We ran HSE06-D3(BJ)//r2SCAN+rVV10 on the etch step *TiF2 + HF(g) → *TiF2-F + H (on 1 O) (HF splitting its H-F bond; once the site has reacted with 2 HF) on bare TiO2-terminated tetragonal SrTiO3(001) (lateral cell area of 1.21 nm²) (remark: not checked against measurements; other bonds change too; the product isn't quite the equation's; the reference surface relaxed to a lower form) and found that its reaction energy (from the separated reactants to the product) is -1.84 eV. When the reaction Ti-O + H2O → Ti-OH + H-O of one molecule with one Ti-O bond in a-TiO2 (one scissile bond of 1.92 Å selected for a low-lying transition state, with 5 O around the target Ti and 3 Ti around the leaving O, whose other bonds are at 105° and 114° to it) is calculated with PBE0-D3(BJ) on r2SCAN+rVV10 geometries (remark: not checked against measurements; a learned potential made the glass; other bonds change too; the search is unsure in glasses with a metal), the energy of the molecule beside the bond before it reacts (relative to the free gas and the empty glass) is -0.84 eV. When the reaction Ru(Cp)* + O* → Ru* + cyclo[CH(O)CHCHCHCH]* on Ru(10-15) is calculated with optB88-vdW//rev-vdW-DF2 (remark: this method puts whole depositions too far uphill), the reaction energy (each species adsorbed separately) is 1.71 eV. When gaseous GaBr3(CO) (name: tribromo(carbonyl)gallium) is calculated with binary-encounter-Bethe (BEB) theory on Hartree-Fock orbitals with an ωB97M-V threshold (remark: not checked against measurements), the peak total electron-impact ionization cross section is 16.2 Å² and the electron energy at the peak of the ionization cross section is 69 eV. When the TiCl2(NSi2H6) + Cl channel of gas-phase TiCl3(NSi2H6) dissociation is calculated with B2GP-PLYP-D3(BJ)//ωB97X-D3(BJ) (remark: not checked against measurements), the bond dissociation energy at 0 K is 4.25 eV. We ran PBE0-D3(BJ)/SMD//B3LYP-D4 on SiH(SiH3)2-SiH3 + HF2⁻ + NH4⁺ (aqueous Si–Si cleavage, Si cluster model) (3 extra explicit H2O, [preassociated etchant] = 1 M, associative mechanism) (remark: this method missed its lab check; the change with temperature is unreliable) and found that its log10 of the Eyring rate per bond in s⁻¹ (80 °C, 1 mol/L of preassociated etchant) is -7.5. We ran PBEsol ΔSCF on r2SCAN+rVV10 geometries on an O atom (bonded to C, and to Hf of the surface) of intact adsorbed HCOOH on OH-terminated m-HfO2(-111) (terminal OH: 2.3 nm⁻², bridging OH: 2.3 nm⁻²) (surface coverage 0.76 nm⁻²) (remark: not checked against measurements; at best metastable, as a reacted form is lower) and found that its core-level O 1s binding-energy shift (relative to O bonded to C in gaseous HCOOH) is -1.15 eV. When an isolated pair of neutral Mo and Au atoms (lowest electronic state found, spin-unrestricted) is calculated with scalar-relativistic r2SCAN, the expectation value of S² (1.4 Å apart) is 3.76, the expectation value of S² (1.5 Å apart) is 8.76, the expectation value of S² (1.6 Å apart) is 8.77, the expectation value of S² (1.8 Å apart) is 8.77, the expectation value of S² (2 Å apart) is 8.77 and the expectation value of S² (2.2 Å apart) is 8.78. When aqueous Si–O hydrolysis (cluster: Si(OH)3-OSiH3, model for: SiO2, reagent: H2O, assisting species: H3PO4) (3 additional explicit water molecules, 1 M etchant, associative mechanism) is calculated with PBE0-D3(BJ)/SMD//B3LYP-D4 (remark: this method missed its lab check), the Gibbs energy of the product complex relative to the separated reactants (25 °C) is 13.7 kJ/mol. When the H–vacancy complex (H_i–V_Al) in α-Al2O3 (minimum-energy configuration at every charge state) is calculated with HSE06 (remark: the spin is unsure; the supercell may bias an open shell's anisotropy; not checked against measurements), the change in formation energy at a hydrostatic volume change of -1.5% (charge 0) is 80 meV, the change in formation energy at a hydrostatic volume change of +1.5% (charge 0) is -93 meV, the change in formation energy at -2% biaxial strain in the (001) plane (charge 0) is 2 meV, the change in formation energy at +2% biaxial strain in the (001) plane (charge 0) is -177 meV, the change in formation energy at -1% strain under uniaxial stress along [100] in the most favourable orientation (charge 0) is -7 meV and the change in formation energy at +1% strain under uniaxial stress along [100] in the most favourable orientation (charge 0) is -34 meV. We ran rev-vdW-DF2 on Cp adsorbed on Si/Ti-terminated C54-TiSi2(131) (axes a < b < c) and found that its net Bader charge on the adsorbate is -0.48 e, its work function change on adsorption (one adsorbate per 1.11 nm²) is -0.14 eV and its highest harmonic wavenumber of the adsorbate is 3150 cm-1. When vacancy-assisted Cu migration in Mo2N (space group No. 141) (substitutional on the Mo site, paired with V_Mo) is calculated with r²SCAN (remark: not checked against measurements; the host's order may not be its lowest; the perfect host can distort, which makes this less sure; may not be converged with the cell's size), the solute-vacancy binding energy (positive if they attract) is -0.16 eV. We ran LAK on r2SCAN geometries on a Ga atom (neighbours O at 1.81, 1.87 and 1.93 Å; nearest metal Zn at 3.01 Å; 1.92 Å from the defect) with the most spin in its sphere at an O vacancy (charge +1; the missing O was bonded to 2 Ga and 1 Zn; nearest metals Zn at 1.9 Å, Ga at 1.9 Å, Ga at 2.5 Å, Ga at 3.1 Å and Ga at 3.2 Å) in amorphous Ga-Zn oxide (Ga:Zn = 2:1) (remark: not checked against measurements; a learned potential made the glass; the isotropic part lacks core polarization; this form is never the stable one in HSE06) and found that its isotropic ⁶⁹Ga hyperfine coupling is 1807 MHz, its principal ⁶⁹Ga hyperfine value (smallest in size) is 1740 MHz, its principal ⁶⁹Ga hyperfine value (middle in size) is 1743 MHz and its principal ⁶⁹Ga hyperfine value (largest in size) is 1937 MHz. We ran HSE06+rVV10 on r2SCAN+rVV10 geometries on one calcium atom on a suspended hexagonal BN single layer containing a double vacancy (remark: not checked against measurements; leaving the opening costs more) and found that its barrier to pass through the sheet from where it lands is 2.23 eV. We ran r2SCAN+rVV10 on wz-AlN:Mg,Mo with 12.5% Mg and 4.17% Mo as percentages of all cation sites (no applied stress, one SQS realization with cell contents Al40Mg6Mo2N48) and found that its mean Bader charge of Al is 2.50 e, its mean Bader charge of Mg is 1.69 e, its mean Bader charge of Mo is 2.27 e and its mean Bader charge of N is -2.39 e. When the gas-phase reaction La(OtBu)3 → La(OtBu)2 + OtBu is calculated with a collision-limit estimate on CCSD(T)//PBE0-D3(BJ) (remark: not checked against measurements), the log10 of an upper bound on the high-pressure rate constant in s⁻¹ (200 °C) is -30.7, the log10 of an upper bound on the high-pressure rate constant in s⁻¹ (300 °C) is -21.8 and the log10 of an upper bound on the high-pressure rate constant in s⁻¹ (400 °C) is -15.6. We ran ωB97X-D3(BJ) on gaseous HfCl4(py)⁻ (doublet, anion of: tetrachloro(pyridine)hafnium) and found that its largest Cl-Hf-N angle is 117 degrees. When 90° Shockley partials in AlSb (space group No. 216) (Burgers vector 1/6⟨112⟩, line along ⟨110⟩, glide plane (111), core structure: glide set, with the single-period reconstruction, dipole array with cores 21 Å apart) is calculated with dielectric-dependent r2SCAN hybrid on r2SCAN geometries (remark: the same calculation in HSE06 missed its lab check; the cell has little or no gap, so it may not be converged; an electronic state is unsure), the highest filled level above the bulk valence band (over both cores, with a bulk gap of 1.92 eV) is 0.34 eV and the lowest empty level above the bulk valence band (over both cores, with a bulk gap of 1.92 eV) is 0.55 eV. We ran transition-state theory on rev-vdW-DF2//r2SCAN+rVV10 on tris(acetylacetonato)ruthenium adsorbed on a full inhibitor layer of (dimethylamino)trimethylsilane (bound by SiMe3(NMe2) + H* → SiC3H9* + C2H7N; 2.8 per nm²) on a-SiO2 (4.1 OH/nm²) (1.45 nm² supercell, gas pressure 10 Pa) (remark: not checked against measurements; crowded by its periodic images; one patch of a glass that a learned potential made; the slab has a lower form; with estimated vibrations) and found that its log10 of the equilibrium fractional coverage by the intact molecule, ignoring reactions (250 °C) is -8.7. We ran HSE06 on r2SCAN geometries on an O atom (bonded to 3 Ga; 1.85 Å from the defect) at interstitial H (charge -1; as a hydroxyl; nearest metals Ga at 2.4 Å, Ga at 2.5 Å, Ga at 2.5 Å, Ga at 2.6 Å and Ga at 2.9 Å) in amorphous Ga2O3 (remark: such values missed their lab check; a learned potential made the glass; metals trap two of the electrons, and in HSE06 such forms are almost never as stable as charge +1) and found that its quadrupole coupling C_Q of ¹⁷O is 4.35 MHz. When the removal of one surface atom as MoF2(g) on initially bare Mo(110), after adsorbing 28.6 F per nm² (0.84 nm² cell) is calculated with r2SCAN+rVV10 (remark: not checked against measurements; a rebuilt layer, which a real surface needn't reach; an upper bound), the removal energy (at the easiest site found, with any ligands taken from the surface) is 3.97 eV. We ran DD-RSH-CAM on Co on the Si site in Si2ON2 (space group No. 36) (remark: less sure for a partly filled d or f shell; a charge may not be stable; the carriers may be the host's own; the host's gap may be too wide; this method missed its lab check) and found that its transition level above valence band (+3/+2) is 0.16 eV, its transition level below conduction band (+3/+2) is 7.95 eV, its transition level above valence band (+2/+1) is 0.18 eV, its transition level below conduction band (+2/+1) is 7.93 eV, its transition level above valence band (-2/-4) is 8.07 eV and its transition level below conduction band (-2/-4) is 0.04 eV. We ran PBEsol ΔSCF on HSE06+D3(BJ) geometries on an O atom (bonded to 2 Si at 1.63 to 1.64 Å with an angle of 118°; 1.8 Å into the amorphous SiO2 from the interface) in a stack of single-layer MoS2 with an amorphous SiO2 overlayer (remark: atoms' shifts narrowly missed their lab check; one small model of the interface) and found that its core-level O 1s binding-energy shift (relative to the mean line inside the amorphous SiO2) is -0.30 eV, its initial-state part of the O 1s shift (relative to the mean line inside the amorphous SiO2) is -0.03 eV and its final-state (screening) part of the O 1s shift (relative to the mean line inside the amorphous SiO2) is -0.27 eV. When SiCl4 adsorbed on a-Si3N4 surface bearing 4.3 NH2 groups and 4.3 NH groups per nm² (1.16 nm² supercell, gas pressure 10 Pa) is calculated with transition-state theory on r2SCAN+rVV10 (remark: not checked against measurements; includes a surface proton's move; one patch of a glass that a learned potential made; the slab has a lower form), the log10 of the equilibrium fractional coverage by the intact molecule, ignoring reactions (250 °C) is -3.7.